According to PBEsol, a neutral nickel monovacancy (site 2 of 7) in CoNi14Cu [#38] (48-atom cell) has a mean radial shift ⟨Δr⟩ of the defect's first neighbours (negative if inward) of -0.030 Å and a largest displacement magnitude among host-lattice atoms of 0.036 Å. At the r2SCAN level, a neutral iron monovacancy (site 3 of 3) in Fe5Pt2Ni [#55] (32-atom cell) shows a mean radial shift ⟨Δr⟩ of the defect's first neighbours (negative if inward) of -0.043 Å and a largest displacement magnitude among host-lattice atoms of 0.248 Å. According to r2SCAN, a neutral Ga vacancy in MgGaSnN3 [Cc] (36-atom cell) has a mean radial shift ⟨Δr⟩ of the defect's first neighbours (negative if inward) of 0.212 Å and a largest displacement magnitude among host-lattice atoms of 0.263 Å. According to HSE06, a neutral sulfur-on-cadmium antisite in ordered Cd0.25Zn0.75S0.5Se0.5 [#6] (32-atom cell) has a mean radial shift ⟨Δr⟩ of the defect's first neighbours (negative if inward) of -0.015 Å and a largest displacement magnitude among host-lattice atoms of 0.235 Å. At the r2SCAN level, a neutral titanium monovacancy (site 1 of 2) in Ti3InS6 [#148] (40-atom cell) shows a mean radial shift ⟨Δr⟩ of the defect's first neighbours (negative if inward) of 0.076 Å and a largest displacement magnitude among host-lattice atoms of 0.141 Å. According to r2SCAN, a neutral tellurium-on-cadmium antisite (site 3 of 3) in Cd5ZnSe5Te [#143] (36-atom cell) has a mean radial shift ⟨Δr⟩ of the defect's first neighbours (negative if inward) of 0.200 Å and a largest displacement magnitude among host-lattice atoms of 0.248 Å. According to r2SCAN, a neutral titanium monovacancy (11-fold site) in Ti5Ni4P4 [#2] (26-atom cell) has a mean radial shift ⟨Δr⟩ of the defect's first neighbours (negative if inward) of -0.011 Å and a largest displacement magnitude among host-lattice atoms of 0.054 Å. According to r2SCAN, a neutral gold-on-indium antisite in HfAu6In [#12] (32-atom cell) has a mean radial shift ⟨Δr⟩ of the defect's first neighbours (negative if inward) of -0.014 Å and a largest displacement magnitude among host-lattice atoms of 0.025 Å. According to HSE06, a neutral hafnium-on-titanium antisite in Hf2TiN2O3 [#38] (48-atom cell) has a mean radial shift ⟨Δr⟩ of the defect's first neighbours (negative if inward) of 0.068 Å and a largest displacement magnitude among host-lattice atoms of 0.105 Å. According to r2SCAN, a neutral francium monovacancy in Fr2AsOF5 [#107] (36-atom cell) has a mean radial shift ⟨Δr⟩ of the defect's first neighbours (negative if inward) of 0.140 Å and a largest displacement magnitude among host-lattice atoms of 0.297 Å. According to r2SCAN, a neutral Ta-on-Al antisite (site 2 of 2) in Al2TaNbO8 [C2] (24-atom cell) has a mean radial shift ⟨Δr⟩ of the defect's first neighbours (negative if inward) of 0.079 Å and a largest displacement magnitude among host-lattice atoms of 0.125 Å. At the r2SCAN level, a neutral gallium monovacancy in Sc5Ga2N7 [#12] (42-atom cell) shows a mean radial shift ⟨Δr⟩ of the defect's first neighbours (negative if inward) of 0.187 Å and a largest displacement magnitude among host-lattice atoms of 0.257 Å.